| Crystal | Symmetry | System | Method | Remark | Result |
|---|---|---|---|---|---|
| coherent, periodic (111) multilayer of perovskite-phase SrZrO<sub>3</sub> and BaZrO<sub>3</sub> | - | P-1 symmetry, alternating blocks of 2 and 2 cation planes, mechanically free | LDA | not checked against measurements | calculated electronic band gap 3.50 eV |
| (100) silicon substrate, originally bare with buckled dimers in a p(2×2) pattern, that has taken up 1.7 × 10¹⁴ HF/cm² | - | recoil ejection of SiF from the surface, center-of-mass impulse on SiF along the outward normal, with its Si atom 1.50 Å below the highest atom and 3 Si-Si bonds to the substrate, cell area 1.18 nm², T = 0 K | r2SCAN molecular dynamics | this method missed its lab check on differences between elements' cohesive energies; a weaker kick sends it skimming sideways, and might free it in the end; the threshold for a recoil of one of its atoms alone could be quite different | recoil ejection threshold 8.23 eV; threshold recoil energy divided by the unrelaxed removal energy 1.31 |
| clean monoclinic HfO<sub>2</sub>(001) surface | - | In atom (bonded to 3 C, and to O of the surface) of intact adsorbed InMe3, adsorbate coverage of 0.95 per nm² | HSE06 ΔSCF on r2SCAN+rVV10 geometries | not checked against measurements; the surface is metastable, as it has a lower form | In 3d5/2 CLS w.r.t. In bound to 3 C in gaseous Me3In -0.27 eV |
| interstitial hydrogen near the interface between amorphous La<sub>2</sub>O<sub>3</sub> and the underlying amorphous SiO<sub>2</sub> | - | within amorphous La<sub>2</sub>O<sub>3</sub>, 1.8 Å off interface 2, attached to 1 O in charge state q = +1, to 3 La in charge state q = -1, electron chemical potential at the VBM of a-La<sub>2</sub>O<sub>3</sub>, H<sub>2</sub> molecules as reference | r2SCAN | one site in one model; the H stays a proton, with its electrons on the stack's own atoms; not converged with the cell's size; not checked against measurements | defect formation energy in charge state 0 1.13 eV |
| gaseous ZnH(NMe2) | - | name: (dimethylamido)hydridozinc | binary-encounter-Bethe (BEB) theory on G0W0 levels//ωB97X-D3(BJ) | not checked against measurements | total EI cross section (8 eV) 0.00612 Å²; total EI cross section (10 eV) 0.367 Å²; total EI cross section (12 eV) 0.810 Å²; total EI cross section (15 eV) 1.96 Å²; total EI cross section (20 eV) 4.40 Å²; total EI cross section (30 eV) 7.99 Å² |
| reaction MoCp(CO)(NO)* → MoCp(CO)* + NO* on Mo(321) | - | - | harmonic transition-state theory on optB88-vdW//rev-vdW-DF2 | the same calculation in rev-vdW-DF2 missed its lab check on barriers | log10 of the forward rate constant in s⁻¹ at 200 °C 8.2; log10 of the forward rate constant in s⁻¹ at 300 °C 9.0; log10 of the forward rate constant in s⁻¹ at 400 °C 9.6; lg(k<sub>rev</sub>/s⁻¹) at 300 °C, site-normalised, unit coverages 6.1 |
| the reaction AlCl3* → AlCl2* + Cl* on Al-terminated Al3Ti(110) precovered with 8.6 Br per nm² | - | 1.4 nm² cell | harmonic transition-state theory on r2SCAN+rVV10//rev-vdW-DF2 | the same calculation in rev-vdW-DF2 missed its lab check on clean surfaces' barriers; the surface itself rearranges; the layer has a lower arrangement that the search missed; the layer rearranges into a higher form than its reference, and a lower one may exist; may include a further rebuilding of the surface; only an estimate, as no saddle converged; may be too fast, as any rise to the separated fragments isn't counted | log10 of the forward rate constant in s⁻¹ at 200 °C -1.7; log10 of the forward rate constant in s⁻¹ at 300 °C 0.6; log10 of the forward rate constant in s⁻¹ at 400 °C 2.3 |
| gaseous GeMe3Cl | - | name: chlorotrimethylgermane | binary-encounter-Bethe (BEB) theory on G0W0 levels//ωB97X-D3(BJ) | not checked against measurements | total EI cross section (12 eV) 0.388 Å²; total EI cross section (15 eV) 2.21 Å²; total EI cross section (20 eV) 6.34 Å²; total EI cross section (30 eV) 11.9 Å²; total EI cross section (50 eV) 16.1 Å²; total EI cross section (70 eV) 16.7 Å² |
| gas-phase proton-transfer reaction Si(CH<sub>3</sub>)(NH<sub>2</sub>)<sub>3</sub> + NH<sub>3</sub> → Si(NH<sub>2</sub>)<sub>4</sub> + CH<sub>4</sub> | - | - | PW6B95-D3(BJ)//ωB97X-D3(BJ) | - | H(products) − H(reactants) at 298 K -74.1 kJ/mol |
| the reaction Ru(EtCp)(dmpd)* → Ru(CH3C(CH2)CHC(CH2)CH2)(EtCp)* + H* on Ru(10-15) precovered with 5.9 CO per nm² | - | 1.69 nm² cell, dmpd: 2,4-dimethylpentadienyl | rev-vdW-DF2 | this method missed its lab check on clean surfaces' barriers | activation energy from the adsorbed reactant 0.85 eV |
| clean (100) surface of NiO | - | etch step SOCl2(g) → Cl (on 1 Ni) + SOCl (on 2 Ni and 1 O), with the surface's Ni-O parted (SOCl2 breaking its S-Cl bond), 1.38 nm² supercell | RPBE//r2SCAN+rVV10 | not checked against measurements; no Hubbard U | energy of the product relative to the separated reactants -0.39 eV |
| low-density a-InGaZnO<sub>4</sub> (ρ = 4.75 g/cm³) | - | Ga atom (bonded to 4 O; 3.10 Å from the defect) at an O vacancy holding one H (charge -1; as H on metal; the missing O was bonded to 2 In, 1 Ga and 1 Zn; nearest metals In at 1.7 Å, Ga at 2.0 Å, In at 2.4 Å, Zn at 2.7 Å and Zn at 3.4 Å) | r2SCAN | such values missed their lab check; a learned potential made the glass; it may ionize in a larger cell; metals trap two of the electrons, and in HSE06 such forms are almost never as stable as charge +1 | ⁷¹Ga C_Q 19.0 MHz; electric field gradient asymmetry parameter 0.50 |
| MoSi<sub>2</sub> | No. 139 | Sc on the Si site, chemical potentials bounded by the elemental phases or spontaneous vacancy formation, competing compounds not considered | optB86b-vdW on r2SCAN geometries | not checked against measurements; may not be converged with the cell's size | solution energy of Sc under Mo-rich conditions, relative to bulk Sc 0.25 eV; solution energy of Sc under Si-rich conditions, relative to bulk Sc 0.94 eV |
| IrCl3* → IrCl2* + Cl* on Ir(111) precovered with 21.3 B/nm² | - | periodic surface cell of 1.03 square nanometres | RPBE//rev-vdW-DF2 | the surface itself rearranges; it may split as it lands; the barrier may be too high, as the path starts above the reactants' lowest state; the saddle has no imaginary mode on a rigid slab; the search may have missed a lower arrangement of the layer | activation energy from the adsorbed reactant 0.42 eV |
| substitutional W on the Ta site 3.3 Å below the N-terminated ε-TaN(10-11) surface | - | - | rev-vdW-DF2 | - | height h of W above the top atoms of the bare surface -3.32 Å; off-centre displacement of the tungsten atom 0.01 Å; shortest W–N distance 2.02 Å; shortest W–Ta distance 2.81 Å; net charge on tungsten (Bader partitioning) 0.83 e; Δr<sub>max</sub> (host atoms) 0.04 Å |
| α-cristobalite SiO<sub>2</sub>(101) at a hydroxyl coverage of 4.9 nm⁻² (one OH per silanol Si) | - | reaction Sn-O-H* + SiH(NMe2)3 → Sn-O-SiH(NMe2)2* + HNMe2 (next cycle's ligand exchange; following O-H* + SnCl4 → O-SnCl3* + HCl and then O-SnCl3* + H2O → O-SnCl2(OH)* + HCl and then O-SnCl2(OH)* + H2O → O-SnCl(OH)2* + HCl and then O-SnCl(OH)2* + H2O → O-Sn(OH)3* + HCl; the grafted Sn is bonded to one O and one OH of the surface), cell area 1.63 nm² | r2SCAN+rVV10 | the starting surface has a lower form; charges from the smooth valence density | QTAIM charge on the reacting Si atom at the transition state 2.98 e; QTAIM charge on the reacting N atom at the transition state -1.52 e |